DFT results

With DFT-r2SCAN, we obtain for the (311) surface of FeCo4Ni8 (C2/m) a surface energy of 2.22 J/m². Calculations on the (102) Y2NiAlGe5 surface (Amm2) (NSP calculation) with DFT-r2SCAN yield a surface energy of 1.23 J/m². With r2SCAN+rVV10, we obtain for the (21-30) wurtzite ZnS surface (P63mc) a surface energy of 0.65 J/m². Calculations on the (100) CsHgSbSe3 surface (Cmc21) with r2SCAN+rVV10 yield a surface energy of 0.31 J/m². Calculations on the (01-3) surface of ScAl7Ti8N16 (P-1) with DFT-r2SCAN yield a surface energy of 1.51 J/m². With r2SCAN+D4, we obtain for the (-111) VS2I2 surface (P-1) a surface energy of 0.15 J/m². Calculations on the (112) surface of Ir2Si (Pnma) with DFT-PBEsol yield a surface energy of 2.43 J/m². With DFT-r2SCAN, we obtain for the (017) TaNb2B4 surface (Immm) a surface energy of 3.08 J/m².